DFT results

Within r2SCAN+rVV10, half-Heusler BiNiSc is found to have a density of 8.78 g/cc, a formation energy with respect to competing phases of -143 meV/atom and a cohesive energy per atom of 4.60 eV per atom.
SmZn3 (Pnma) was studied in GGA-PBE, where its density equals 7.48 g/cc, its formation energy with respect to competing phases equals -4 meV/atom and its Fermi-level density of states equals 0.54 per eV per atom.
GeSbAsTe (R3m) was studied in vdW-DF3-opt2, where its density equals 5.90 g/cc and its Fermi-level density of states equals 0.133 per eV per atom.
tetragonal Ta2MnO5F2 (I-4m2) was studied in r2SCAN+U, where its density equals 6.35 g/cc.